DFT results

At the PET-OMat-S (machine-learned potential) level, tetragonal Cr1 N2 Nb1 (P4/mmm) (uniaxial [100] strain of +1.5%) shows a strain energy per atom of 1.847 meV atom⁻¹ and a uniaxial stress (+ tensile, − compressive) of 3.744 GPa. At the DFT-PBEsol level, rhombohedral As2 Ga5 Sb3 (R3m) (+2% equibiaxial strain in (0001)) shows a theoretical band gap of 0.00 eV. According to GFN1-xTB (tight binding), a two-dimensional (2D) nanosheet of Mo1 S2 Se2 W1 (+0.75% in-plane biaxial strain) has a lowest Γ-point phonon frequency excluding acoustic modes (imaginary reported as negative) of 96.74 cm⁻¹. According to DFT-r2SCAN, MoTa2NbC4 (Pmm2) (at 5 GPa) has a near-Fermi-level density of states (DOS, window half-width ≈ 0.2 eV) of 0.576 states/eV per atom.